Simulation summary

compound  symmetry  system  theory  remark  result
SrN (strontium mononitride)  C2/m  (001) slab, 19.9 Å film  optB88-vdW  -  near-Fermi-level density of states (DOS, window half-width ≈ 0.2 eV) 0.588 states/eV per atom
F2TlV  R-3m  (11-20) slab, 9.8 Å film  r2SCAN  -  near-Fermi-level density of states (DOS, window half-width ≈ 0.2 eV) 0.176 states/eV per atom; spin polarization P close to the Fermi level 28.27 %; maximum atom-resolved spin moment 2.430 Bohr magnetons
FeIr5  Cm  (010) surface, 4.1 Å film  PBEsol  -  near-Fermi-level density of states (DOS, window half-width ≈ 0.2 eV) 1.380 states/eV per atom; spin polarization P close to the Fermi level 1.98 %; maximum atom-resolved spin moment 2.844 Bohr magnetons
B11 AgTi  -  (101) slab, 8.1 Å film  HISS  doubtful  near-Fermi-level density of states (DOS, window half-width ≈ 0.2 eV) 0.538 states/eV per atom